Calculated properties

* elementary step N2H4* → 2 NH2* on an Mo(110) slab with 2.3 EtCp/nm² precoverage, surface cell area 1.75 nm²: optB88-vdW//rev-vdW-DF2 (remark: not checked against measurements) reaction energy (each species adsorbed separately) -2.90 eV
* O-site F dopant in amorphous InGaZnO (In/Ga/Zn = 1/3/2), O site, originally CN = 3 with r(O–Ga) = 1.85, 1.87, 1.89 Å: HSE06 (relaxed in HSE06) (remark: a learned potential made the glass; not checked against measurements; one site in one model; one of its charges may have a lower form; the ion has left its site, so it's more like an interstitial near a neutral vacancy) transition level below conduction band (+1/-1) -0.18 eV
* 2H-WS2, (H_i + Vac_S) complex, 2H polytype, at the measured lattice, charge -1, C3v symmetry, local vibrational mode: the highest of 2: r2SCAN (remark: the ground state's spin is unsure) isotope shift of the harmonic wavenumber (D in place of the defect's H) -345.5 cm-1, harmonic H/D wavenumber ratio (D in place of the defect's H) 1.410
* RuTi (Pm-3m), Na migration by the vacancy mechanism, on Ti's site, paired with a vacancy of Ti: optB86b-vdW on r2SCAN geometries (remark: not checked against measurements; may not be converged with the cell's size) solute-vacancy binding energy (positive if they attract) -0.49 eV
* pristine Ru(0001), band of the Ru-C stretch of CH bonded to two C and Ru (mixed with the skeletal bend at CH bonded to two C and Ru; one mode per cell) at the reacting site before the step C5H5* → C5H4* + H* (earlier: Cp is adsorbed alone), cell area 1.0 nm²: r2SCAN+rVV10 (remark: not checked against measurements) infrared intensity (per cell, field normal to the surface) 0.0 km/mol
* C (Fd-3m), (H_i + Sn_C) complex, charge-state-specific ground-state geometry: r2SCAN (remark: the pair may not be bound) transition level above valence band (0/-1) 3.24 eV, pressure coefficient of the transition level's height above the valence band (0/-1) 3 meV/GPa, pressure coefficient of the transition level's depth below the conduction band (0/-1) 2 meV/GPa
* bare Ir(111) surface, Al atom (in C4H10AlO; bonded to O and C, and to 2 Ir of the surface) of the adsorbed product of the step AlMe2(OiPr) → AlMe(OiPr)* + Me*, adsorbed at a surface density of 0.98 × 10¹⁴ per cm²: PBEsol ΔSCF on r2SCAN+rVV10 geometries (remark: its lab check passed, but had no case like this; its calibration, in a metal, may not carry over; the product may have lower forms) core-level Al 2p3/2 binding energy (from the Fermi level, calibrated to one measured line) 72.46 eV
* m-HfO2, (H_i + Sr_Hf) complex, charge 0, spin 1/2, about C1 symmetry, nucleus: Sr with 7 O at 2.30 to 2.49 Å and 1 H at 2.75 Å, part of the defect, 2.36 Å from the atom with the most spin: HSE06 (remark: this charge is never the stable one) net spin on the atom (in its Voronoi cell) 0.018 electrons, net s spin on the atom (in its PAW sphere) 0.008 electrons, net p spin on the atom (in its PAW sphere) 0.010 electrons, net d spin on the atom (in its PAW sphere) 0.010 electrons, net f spin on the atom (in its PAW sphere) 0.002 electrons
* LiF surface with (100) orientation, reaction Li* + F* + 2 N2H4(g) → Li vacancy + LiF(N2H4)2(g) at a top Li atom (originally bonded to 5 F), 1.18 nm² surface cell: rev-vdW-DF2//r2SCAN+rVV10 (remark: not checked against measurements) overall reaction energy per atom removed 1.94 eV
* Si(100)(2×1) with two Cl atoms per dimer (one on each Si), etch step Cl(g) → Cl (on the site's own Si), with the surface's Ge-Si parted (the first reaction of Cl• near the Si-Si back bond of (*Ge)(*Si)SiCl2; once the site has reacted with 1 Cl2; Ge in place of one of the site's Si neighbours), 1.18 nm² surface cell: RPBE//r2SCAN+rVV10 (remark: not checked against measurements; includes the strain of a crowded layer; without the halogen atom's spin-orbit coupling) adsorption energy before reaction (negative if bound) -0.24 eV, reaction energy (from the separated reactants to the product) -1.88 eV
* gaseous PbOF2, name: difluorooxolead: G0W0@ωB97X-D3(BJ)//ωB97X-D3(BJ) binding energy of occupied level 1 (counted from the highest, with levels of like energy grouped) 11.8 eV
* W (Pm-3n), Ir on W's site, the lowest of the inequivalent sites: PBEsol on r2SCAN geometries (remark: not checked against measurements) solution energy (against bulk Ir) -0.54 eV
* reaction Pt(acac)2(g) + 4 chd(g) → Pt(s) + 2 Hacac(g) + 4 C6H6(g) + 3 H2(g), Hacac: acetylacetone (enol), acac: acetylacetonate, chd: 1,3-cyclohexadiene: optB88-vdW//rev-vdW-DF2 (remark: this method missed its lab check, putting depositions too far uphill) electronic reaction energy -2.36 eV, reaction free energy with each gas at 1 bar (200 °C) -5.47 eV, reaction free energy with each gas at 1 bar (300 °C) -5.97 eV, reaction free energy with each gas at 1 bar (400 °C) -6.49 eV
* a-InGaO (In:Ga = 1:1), O atom (bonded to 3 In and 1 Ga at 1.87 to 2.31 Å), melt-quench model no. 8, without defects: r2SCAN with semicore states (remark: such values missed their lab check; a learned potential made the glass) quadrupole coupling C_Q of ¹⁷O -3.29 MHz
* a-GaZnO (Ga:Zn = 2:1), 13 O atoms (those within 4 Å of the defect) at an O vacancy (charge +2; the missing O was bonded to 2 Ga and 1 Zn; nearest metals Ga at 1.9 Å, Ga at 2.0 Å, Zn at 2.0 Å, Zn at 3.2 Å and Ga at 3.3 Å): r2SCAN (remark: not checked against measurements; a learned potential made the glass; includes a lasting rearrangement of the glass; without the cell's charged background, about 0.2 eV higher per unit of positive charge) mean initial-state O 1s binding-energy shift (relative to the same atoms without the defect) -0.03 eV
* β-Si3N4(0001) surface with 6.0 F atoms and 6.0 NH groups per nm², etch step (*N)2(*NH)SiF + FNO(g) → (*N)2SiF2 + *NH(NO) (FNO breaking the Si-N back bond (to *NH)), 1.50 nm² surface cell: transition-state theory on HSE06-D3(BJ)//r2SCAN+rVV10 (remark: r2SCAN+rVV10 missed its lab check on barriers; a lower path may exist; this method's largest rise lies between other states) log10 of the rate of crossing the barrier in s⁻¹ (from the gas at 1 Torr, per free site, 25 °C) -17.4, log10 of the rate of crossing the barrier in s⁻¹ (from the gas at 1 Torr, per free site, 250 °C) -9.9, log10 of the rate of crossing the barrier in s⁻¹ (from the gas at 1 Torr, per free site, 600 °C) -5.7, log10 of the rate constant of crossing the barrier in s⁻¹ (from the adsorbed state, 25 °C) -10.6, log10 of the rate constant of crossing the barrier in s⁻¹ (from the adsorbed state, 250 °C) -1.7, log10 of the rate constant of crossing the barrier in s⁻¹ (from the adsorbed state, 600 °C) 3.0